At the rev-vdW-DF2 level, *CH<sub>3</sub>CH<sub>2</sub>I → *CH<sub>3</sub>CHI + *H on CH<sub>2</sub>CHCHCH<sub>2</sub>*-precovered Ru(0001), 2.0 CH<sub>2</sub>CHCHCH<sub>2</sub>* nm⁻² (in-plane cell area 1.02 nm²) (remark: this method missed its lab check on clean surfaces' barriers; an adsorbed state may be short-lived; only an estimate, as no saddle converged; further bonds break past the saddle; the top lies below the separated reactants or products) shows an activation barrier for the back reaction starting from separately adsorbed products of -0.85 eV.
According to RPBE//rev-vdW-DF2, the reaction SiH3CH3* → CH3* + SiH3* on Si-terminated IrSi(011) (axes b < a < c) precovered with 7.6 Si per nm² (1.57 nm² cell) (remark: the surface itself rearranges) has an activation barrier for the back reaction starting from separately adsorbed products of 2.50 eV and an apparent activation energy relative to the gas-phase reactant of 1.85 eV.